r2SCAN predicts that Hf1 Mo1 P1 (No. 189) has a solar absorptance of a flat surface of 50 %, a localized surface plasmon resonance quality factor −ε1/ε2 at 633 nm of 0.00, a reflectance R at λ = 633 nm of 49 %, a T_vis (daylight, 10 nm thick film) of 16 %, a ΔR between polarizations at 633 nm of 2 points and a ⟨ε2^inter⟩ (λ = 800–2500 nm) of 20.2. r2SCAN predicts that RbNaMg2F6 (Cmcm) has a high-frequency relative permittivity of 2.01, a lowest optical phonon frequency of -47 cm⁻¹ and a maximum zone-center phonon frequency with LO-TO splitting of 577 cm⁻¹. HSE06 predicts that Na2 O6 Te1 Zr1 (No. 148) has a calculated VBM–CBM gap of 4.62 eV. HSE06, on the structure from r²SCAN, of the electrons alone, at long wavelengths predicts that As2 Hf1 K2 O6 (No. 166) has a Δn (HSE06) of 0.252 and an index of refraction calculated with HSE06 of 1.809. HSE06 predicts that Nd8 O19 Se9 Ti8 (No. 123) (remark: 4f levels left out) has a calculated VBM–CBM gap of 1.28 eV. r²SCAN+rVV10 gives α-Ta2C a spectral bandwidth of optical hyperbolicity of 0.00 eV, a CIE L* of 76, a lowest principal plasma energy of 3.75 eV and a localized surface plasmon resonance quality factor −ε1/ε2 at 633 nm of 0.00. HSE06+D3 predicts that Rb2AgBiCl6 (Fm-3m) has a mean atomic volume of 30.1 A^3/atom. r²SCAN+rVV10 gives InAl3As4 (P-43m) (remark: without LO-TO splitting) a highest-frequency Γ mode without LO–TO splitting of 371 cm⁻¹. r2SCAN predicts that F6 H2 Ir1 Na1 (No. 12) has a highest Γ-point phonon frequency without LO–TO splitting of 1382 cm⁻¹, a position of the strongest IR band of 1259 cm⁻¹, a strength of the most intense infrared absorption line normalised to the summed strength of all lines of 69 %, a band strength A of the most intense infrared absorption of 9858 km/mol per formula unit and a summed intensity of all IR-active modes per unit volume of 114.10 km/mol per Å³. r²SCAN+rVV10 gives Ag1 Cd1 Se2 Tl1 (No. 10) a magnetic moment of 0.00 μB per atom. r²SCAN+rVV10 gives Ba5 C12 N12 O12 Sr1 (No. 148) an orientation-averaged dn/dp of 13.16 10⁻³ per GPa, a maximum acousto-optic figure of merit M2 for longitudinal waves of 9.82 10⁻¹⁵ s³/kg and a maximum n⁷p²/(ρv) for Brillouin scattering of 297.3 10⁻⁹ m² s/kg. r2SCAN gives Mg1 Pd2 Sn1 (No. 225) a density of 8.79 g/cm^3, a formation energy with respect to competing phases of -22 meV atom⁻¹ and a density of states at the Fermi level of 0.34 per eV per atom. DD-RSH-CAM with spin-orbit coupling gives Suzuki phase Li6MgBr8 a calculated VBM–CBM gap of 7.40 eV. r2SCAN predicts that BaHf2SnO6 (R3m) has a magnetic moment of 0.00 μB per atom. a thermal average over PBEsol's bands (fitted to HSE06's, with spin-orbit coupling) gives Cd1 Cs1 K1 Pb1 (No. 11) (carriers: electrons) an electron conductivity mass m*c from the HSE06 band structure of 0.689 m_e. HSE06 gives Li1 Na3 O6 Ti2 (No. 151) a formation energy from the elements of -2.58 eV per atom. r2SCAN predicts that Al2 Au2 La1 (No. 129) has a density of 9.37 g/cm^3, a formation energy with respect to competing phases of -43 meV atom⁻¹, an energy of cohesion of 4.42 eV per atom and a density of states at the Fermi level of 0.54 per eV per atom. r²SCAN+rVV10 with independent particles and HSE06's gap predicts that In1 O4 Sb1 (No. 109) has an ion-clamped dielectric constant within the independent-particle approximation (IPA) of 3.89, a polarization anisotropy of the absorption onset of 0.51 eV, a maximum theoretical power conversion efficiency (PCE) of a solar absorber layer 500 nm thick of 5.5 % and an abs. coeff. (589 nm) of 0.00 per μm. isotropic Eliashberg theory in r²SCAN predicts that SrRhH3 (Pm-3m) has a superconducting Tc within the isotropic approximation to Eliashberg theory of 0.0 K. PBEsol gives O6 Pr2 Rh1 Sc1 (No. 14) (remark: 4f moments left out) a magnetic moment of 0.00 μB per atom. r2SCAN gives Ag1 K2 Nb1 O4 (No. 38) (remark: without LO-TO splitting) a highest-frequency Γ mode without LO–TO splitting of 769 cm⁻¹. r²SCAN, of the electrons alone, at long wavelengths predicts that Cl2 O5 Sc2 Sr3 (No. 139) has an optical refractive index of 1.908 and a refractive index anisotropy (Δn) of 0.038. r2SCAN predicts that O6 Si1 Sr1 Te1 (No. 149) has a static relative permittivity of 8.7. the learned potential PET-MAD, at its own relaxed structure and not DFT's gives ThTaC2 (R-3m) a V0 (MLIP-relaxed structure) of 14.26 A^3/atom, a ML-potential energy of formation for structures optimised with the same potential of -0.470 eV per atom and a MLIP energy above competing phases (MLIP-relaxed structures) of 113 meV atom⁻¹.